HSE06 predicts that CuZnO2 in P42/mmc (temperature: 300) has a 4ph share of heat-carrying phonon scattering at room temperature in HSE06 of 8 % and a cutoff MFP giving half of the total lattice thermal conductivity at room temperature by the BTE with the HSE06 hybrid functional of 47.1 nm.
HSE06 gives MoO2 in Fm-3m (temperature: 300) a 4ph share of heat-carrying phonon scattering at room temperature in HSE06 of 2 % and a cutoff MFP giving half of the total lattice thermal conductivity at room temperature by the BTE with the HSE06 hybrid functional of 66.3 nm.